First-principles data

We ran optB88-vdW on Cr2WRh9 (P-3m1) (remark: doubtful: it includes the strain energy of another functional's geometry) and found that its formation energy is -0.2 eV per atom.
We ran r2SCAN+SOC on Y2SiS (P4/mmm) and found that its D(E) averaged from about 0.2 eV below to about 0.2 eV above E_F is 0.166 states/eV per atom and its Fermi-surface average of v_F is 5.981 10⁵ m/s.
In the lab, MgCN2 (R-3m) shows a formation enthalpy of -252.3 kJ/mol. When MgCN₂ (R3̄m, #166) is calculated with r2SCAN+rVV10, the formation energy is -0.8 eV per atom.
We ran r²SCAN on LaRhP (I4₁md, #109) (under uniaxial strain of -2.4% in the [110] direction) and found that its average volume per atom is 20 Å³/atom.
When Te2O2I7Br (P1) is calculated with sX-LDA, the computed E_g^dir is 2.079 eV.
We ran PET-MAD-S 1.6 (machine-learned potential) on InAl₅P₄Bi₂ (P3m1, #156) and found that its bulk modulus B is 63 GPa.
We ran GGA-PBEsol on Rh₃Pd₃Zn₃InGa₂ (Cmm2, #35) and found that its D(E) averaged from about 0.4 eV below to about 0.4 eV above E_F is 0.344 states/eV per atom, its Γ-point frequency of the computational cell's topmost phonon branch is 237.7 1/cm and its excess enthalpy over a mechanical mixture of P4mm RhPdZnGa and P4mm RhPdZnIn is 17.74 meV per atom.
We ran GGA-PBEsol on Y₂C₃N₆ (C2/m, #12) (biaxial ε_∥ = -4.5%, (001) plane) and found that its average volume per atom is 12 Å³/atom.
We ran rVV10 on ZrW₂O₈ (P3̄m1, #164) (remark: doubtful: it relaxed to a cell whose proportions differ from the given one's by over 8%) and found that its CBM effective mass is 0.82 mₑ.
Experimentally, unstrained InN (wurtzite, P63mc) has a hole mobility of 30 cm²/(V s) (300 K). When wurtzite InN (P6₃mc, #186) ([11̄00]–[112̄0] shear strain: +1.8%) is calculated with PBEsol on HSE06 bands + spin-orbit coupling (remark: doubtful), the Tr(μ_h)/3 at T = 300 K is 80.83 cm2/V·s.
When AuRhO₂ (R3̄m, #166) is calculated with GGA-PBEsol, the bulk modulus B is 193 GPa.
When Sc₂ZnSb (Amm2, #38) is calculated with PET-OMAD-S (machine-learned potential), the softest optical mode frequency at q = 0 (negative if unstable) is 82.69 1/cm.
We ran r²SCAN on CdAlGaSe₂Te₂ (C2, #5) and found that its hole conductivity effective mass (directional harmonic mean) is 0.355 mₑ.
We ran rVV10 on Hf₂SnSSe₅ (P3m1, #156) and found that its average volume per atom is 26 Å³/atom.
We ran B3LYP on wolframite-type GaTaO₄ (biaxial ε_∥ = -1.2%, (001) plane) and found that its computed E_g^dir is 5.578 eV, its strain energy is 3.628 meV per atom and its average in-plane stress (σ_xx + σ_yy)/2 (tensile > 0) is -4.549 GPa.
We ran WC on SiSn (P-6m2) and found that its average volume per atom is 27 Å³/atom.